First-principles data

Q: What does LDA give for CdCu<sub>3</sub>S<sub>3</sub>Se [Pmm2]?
A: The mean density of states in a window of roughly ±0.2 eV centred on E<sub>F</sub> is 0.727 states/eV per atom.

Q: What does LDA give for VCrPt6 [P-6m2]?
A: The mean density of states in a window of roughly ±0.2 eV centred on E<sub>F</sub> is 1.351 states/eV per atom, the degree of spin polarisation around E<sub>F</sub> is 19.40 % and the largest local spin magnetic moment μ<sub>spin</sub> is 2.434 μB.

Task: estimate the SOGGA result for Nb5Mo3 [P4/mmm] (-2.4% uniaxial strain along [001], other dimensions held).
Answer: mean density of states in a window of roughly ±0.2 eV centred on E<sub>F</sub> 0.748 states/eV per atom, strain-induced change in total energy 12.38 meV atom⁻¹ and applied uniaxial stress (σ > 0 for tension) -9.635 GPa

Task: estimate the r2SCAN-L result for LuScSi [I4/mmm].
Answer: mean density of states in a window of roughly ±0.2 eV centred on E<sub>F</sub> 1.083 states/eV per atom

Task: estimate the r2SCAN result for zinc nitride [Fmmm] (uniaxially strained by -3.6% along [001], zero transverse strain).
Answer: mean density of states in a window of roughly ±0.2 eV centred on E<sub>F</sub> 0.048 states/eV per atom, strain-induced change in total energy 16.96 meV atom⁻¹ and applied uniaxial stress (σ > 0 for tension) -13.87 GPa

Task: estimate the SOGGA11 result for MnIrCoSn [F-43m].
Answer: mean density of states in a window of roughly ±0.2 eV centred on E<sub>F</sub> 0.310 states/eV per atom, mean Fermi velocity ⟨v<sub>F</sub>⟩ 5.452 10⁵ m/s, degree of spin polarisation around E<sub>F</sub> 83.96 % and largest local spin magnetic moment μ<sub>spin</sub> 3.454 μB

Q: What does MS-PBEl give for TaZrCoSi<sub>2</sub> [C2/m]?
A: The mean density of states in a window of roughly ±0.2 eV centred on E<sub>F</sub> is 0.443 states/eV per atom.

Q: What does PBEsol give for Fe<sub>3</sub>Co<sub>3</sub>Ni<sub>4</sub> [P3m1]?
A: The mean density of states in a window of roughly ±0.2 eV centred on E<sub>F</sub> is 1.162 states/eV per atom, the degree of spin polarisation around E<sub>F</sub> is -46.56 % and the largest local spin magnetic moment μ<sub>spin</sub> is 2.322 μB.

Task: estimate the WC result for TiBiO<sub>3</sub> [Pm-3m].
Answer: mean density of states in a window of roughly ±0.2 eV centred on E<sub>F</sub> 0.485 states/eV per atom

Task: estimate the PBEsol result for Sc4SiGeS2 [Cmmm].
Answer: mean density of states in a window of roughly ±0.2 eV centred on E<sub>F</sub> 0.239 states/eV per atom

Task: estimate the vdW-DF-cx result for TaAlGe [Cmcm].
Answer: mean density of states in a window of roughly ±0.2 eV centred on E<sub>F</sub> 0.276 states/eV per atom

Task: estimate the PBEsol result for Ga<sub>2</sub>B<sub>2</sub>NAs<sub>3</sub> [Amm2].
Answer: mean density of states in a window of roughly ±0.2 eV centred on E<sub>F</sub> 0.145 states/eV per atom

Task: estimate the PBEsol result for Ga<sub>4</sub>NAs<sub>3</sub> [Cm] (sheared by +1.5% between the [010] and [100] axes).
Answer: mean density of states in a window of roughly ±0.2 eV centred on E<sub>F</sub> 0.061 states/eV per atom, strain-induced change in total energy 0.548 meV atom⁻¹ and τ 0.567 GPa

Task: estimate the HSE06 result for CaRuFeP<sub>2</sub> [I-4m2] (at the lattice parameters of SrRuFeP<sub>2</sub>).
Answer: mean density of states in a window of roughly ±0.2 eV centred on E<sub>F</sub> 0.301 states/eV per atom

Task: estimate the PBEsol+SOC result for Zr2Ir [I4/mcm].
Answer: mean density of states in a window of roughly ±0.2 eV centred on E<sub>F</sub> 1.117 states/eV per atom

Task: estimate the r2SCAN result for TaNiGa [P-62m] ((0001)-plane biaxial strain: +2%).
Answer: mean density of states in a window of roughly ±0.2 eV centred on E<sub>F</sub> 0.474 states/eV per atom, strain-induced change in total energy 8.009 meV atom⁻¹ and mean in-plane stress σ<sub>∥</sub> (positive = tensile) 4.325 GPa